DFT results

NaBiO2 in C2/c, (001) surface, 4.8 Å film | revPBE | calculated smallest direct gap: 2.263 eV
antifluorite dilithium selenide (1 1 0) in Fm$\bar{3}$m, t$_{film}$ = 17.0 Å | GGA-PBEsol | calculated smallest direct gap: 3.014 eV
strontium cerium oxide (SrCeO$_3$) in P3m1, (11$\bar{2}$0) surface plane, t$_{film}$ = 3.9 Å | HSE | calculated smallest direct gap: 3.824 eV
Ge$_2$SbBiS$_5$ in P3m1 | HSE06@PBE | calculated smallest direct gap: 0.867 eV
BiSbTe$_3$ in R3m | LDA (remark: doubtful: the gap is so narrow that the bands may be crossed or inverted) | calculated smallest direct gap: 0.030 eV
Cu2O in Pn-3m | HSE | calculated smallest direct gap: 2.080 eV; vs observed: band gap 2.17 eV (cubic, 298 K)
ordered BiBr$_{0.5}$I$_{2.5}$ in Cm, freestanding sheet, 2 layers thick | HSEsol | calculated smallest direct gap: 3.083 eV
sodium zinc antimonide (NaZnSb) in P4/nmm, (1 0 0) surface plane, t$_{film}$ = 8.8 Å | LDA | calculated smallest direct gap: 0.335 eV
PtSnS$_2$Se$_2$ in P2/m, freestanding sheet, layer count 1 | HSE06@PBE | calculated smallest direct gap: 1.768 eV
CuAgS$_2$ (0 1 0) in P2$_1$/c, t$_{film}$ = 7.0 Å | GGA-PBE (remark: doubtful: the gap is so narrow that the bands may be crossed or inverted) | calculated smallest direct gap: 0.261 eV
In2AlPAs2 in Cm, (010) surface, 4.1 Å film | HSE06@PBE | calculated smallest direct gap: 2.479 eV
ScGe2SbS5 in P3m1, sheet, 1 layer | PBEsol0 | calculated smallest direct gap: 1.610 eV
lead difluoride (PbF$_2$) in P4$_1$2$_1$2 | optB86b-vdW | calculated smallest direct gap: 4.352 eV; vs observed: PbF2 (CaF2 type, Fm-3m): band gap 5.0 eV (approximate)
Sb2SSeTe in R3m, two-dimensional crystal, layer count 2 | r²SCAN+rVV10 | calculated smallest direct gap: 0.675 eV
GaAlAg$_2$As$_2$I$_2$ in C2 | r²SCAN | calculated smallest direct gap: 1.044 eV
SnSi$_2$N$_4$ (0 1 0) in P2$_1$/m, t$_{film}$ = 7.6 Å | GGA-PBEsol | calculated smallest direct gap: 0.166 eV